With r²SCAN+rVV10, we obtain for K15Bi17O32 (space group C2) a V/N of 18 Å3/atom.

With r²SCAN+rVV10, we obtain for Lu2ZrS5 (space group C2/m) a density ρ of 5.20 g cm⁻³, an energy above the lowest-energy combination of other phases of 29 meV per atom and a cohesive energy (E_coh) of 5.92 eV per atom.